Calculated properties

GaS, isolated sheet
functional: GLLB-SC
computed bandgap: 4.02 eV

GeSb2Se4 (I-4m2), at 1.5 GPa
functional: DFT-HSE06
remark: doubtful: the step to a band edge, which was taken from another method's bands, may not hold here
computed bandgap: 0.00 eV

Sn2GeSiO8 (No. 65), uniaxial strain ∥ [001]: -1.2%
functional: GW (G0W0@PBE)
computed bandgap: 3.32 eV

Al3As2Sb (Imm2), +2.25% shear strain between [100] and [001]
functional: B3LYP
computed bandgap: 2.49 eV